First-principles data

Calculations on V_Se× (site 1 of 2) in ordered CdS0.25Se0.75 (C2/m) (32-atom cell, chemical potentials of the pure elements) with PET-OMAD-S (machine-learned potential) yield a defect formation energy of 1.70 eV. Calculations on a neutral Pd vacancy in Bi2Pd (Fm-3m) (24-atom cell, Pd-rich) with HSE06 (remark: doubtful: it includes the strain energy of another functional's geometry) yield a defect formation energy of 1.59 eV. Calculations on a neutral Hf interstitial in Hf2ZrTiO8 (P-42m) (24-atom cell, from the pure elements) with r2SCAN (remark: doubtful) yield a defect formation energy of 3.07 eV. Calculations on He_i× in In3Sn3Se8 (R-3m) (28-atom cell, chemical potentials of the pure elements) with OFR2 (remark: doubtful: it includes the strain energy of another functional's geometry) yield a defect formation energy of 0.20 eV.